Calculated properties

trigonal Sc2ZrN3 (P-3m1), Ti-on-Zr substitution, 1/4 substitution
functional: PBEsol+DMFT
max. long-lived d moment (PM state): 0.089 μ_B
largest unscreened (instantaneous) d-shell local moment: 1.370 μ_B

tetragonal Co3Cu4Al7 (P4/mmm)
functional: PBEsol+DMFT
max. long-lived d moment (PM state): 0.291 μ_B
largest unscreened (instantaneous) d-shell local moment: 1.323 μ_B

MnTe2 (Cmcm), Cr substituting for Mn, 1 in 8
functional: PBEsol+DMFT
max. long-lived d moment (PM state): 3.282 μ_B
largest unscreened (instantaneous) d-shell local moment: 3.494 μ_B

tetragonal Rb2NiCl5 (I4mm)
functional: PBEsol+DMFT
max. long-lived d moment (PM state): 1.022 μ_B
largest unscreened (instantaneous) d-shell local moment: 1.380 μ_B

tetragonal manganese disilicide (I4/mmm), (001) slab, 7.3 Å slab
functional: PBEsol+DMFT
max. long-lived d moment (PM state): 0.779 μ_B
largest unscreened (instantaneous) d-shell local moment: 1.959 μ_B
m*/m_band: 1.996

monoclinic RbCrSnSe4 (Pm), Bi-on-Sn substitution, 1/4 substitution
functional: PBEsol+DMFT
max. long-lived d moment (PM state): 3.183 μ_B
largest unscreened (instantaneous) d-shell local moment: 3.405 μ_B

edgarite (Nb3FeS6), neutral Nb vacancy (site 1 of 2), supercell size: 40 atoms
functional: PBEsol+DMFT
max. long-lived d moment (PM state): 2.709 μ_B
largest unscreened (instantaneous) d-shell local moment: 2.900 μ_B

tetragonal Zr4NiGe (I422)
functional: PBEsol+DMFT
max. long-lived d moment (PM state): 0.058 μ_B
largest unscreened (instantaneous) d-shell local moment: 1.048 μ_B